| Compound | Symmetry | System | Theory | Mean density of states in a window of roughly ±0.2 eV centred on E_F [states/eV per atom] |
|---|---|---|---|---|
| Zr3O(10-10) slab | R-3c | d_slab = 4.8 Å | PBEsol | 0.956 |